Within r²SCAN, the (110) surface of pyrite-type PtBi2 [Pa-3] is found to have a surface energy γ of 0.7 J/m². Within r²SCAN, MnFe₄Ga(20-21) surface [P-3m1] is found to have a surface energy γ of 2.2 J/m². Within r²SCAN+rVV10, Tl₄SeI₂(121) surface [Pbam] (remark: perhaps lowered by a distortion) is found to have a surface energy γ of 0.3 J/m². Within r²SCAN, the (0001) surface of Y2NiOs3 [P63/mmc] (no spin) is found to have a surface energy γ of 1.8 J/m². Within r²SCAN+rVV10, MgB₃O₃(OH)₅·5H₂O(010) surface [P-1] is found to have a surface energy γ of 0.4 J/m². Within r²SCAN, Bi₇Ta₃O₁₈(001) surface [P1] (remark: perhaps lowered by a distortion) is found to have a surface energy γ of 0.7 J/m². Bi₃Se₂S₂(100) surface [C2/m] was studied in r²SCAN+rVV10, where its surface energy γ equals 0.3 J/m². Within r²SCAN, ordered Zr₀.₅Ti₁.₅C(01-12) surface [R-3m] is found to have a surface energy γ of 2.0 J/m².